Crystal, System, Functional, Remark, Scatter (1σ) of the core-level In 3d binding-energy shift (over 4 sites where that is In) [eV]
amorphous In-Ga-Zn-O (In:Ga:Zn = 4:2:3), nearest metal to an H on metal at an O vacancy holding two H (charge +2), LAK ΔSCF on r²SCAN geometries, not checked against measurements; a learned potential made the glass, 0.24